Calculated properties

[WC] Zn2HfSnO6 in R3, #146: E_mix (ref. ZnSnO3 and ZnHfO3, both R-3) = 21.67 meV atom⁻¹